| Crystal | Space group | Case | Method | Result |
|---|---|---|---|---|
| Ag₁₂Al₅Sn | #189 | - | HSE | computed energy gap 0.00 eV |
| PbCdF₄ | #12 | with the lattice vectors of PbCuF₄ | SevenNet-0 (machine-learned potential) | Hill shear modulus 19.70 GPa; VRH Young's modulus 51.91 GPa; Hill-averaged Poisson ratio 0.318; polycrystalline longitudinal sound velocity 3.285 km s⁻¹; transverse acoustic velocity vT in polycrystalline form 1.697 km s⁻¹; elastic-constant Debye temperature TD 224.4 K |
| Ge₂AlTaO₆ | #146 | - | vdW-DF2 | computed energy gap 2.34 eV |
| Ni₂Cu₃ | #71 | under biaxial strain of +1% in the (100) plane | GGA-PBEsol | magnetic moment 0.04 μ_B/atom |